According to PBEsol, diffusive transport of tin along the Cu(111)/TiN(111) coincidence interface (TiN terminated by Ti) (4:3 coincidence cell, rotation angle 30°, TiN strained by -2.4% and -2.4%) (remark: the same calculation in r2SCAN missed its lab check; an idealized interface) has a Sn_Cu–V_Cu pair migration barrier along [-101] of 1.10 eV and a Sn_Cu–V_Cu pair migration barrier along [1-21] of 1.10 eV.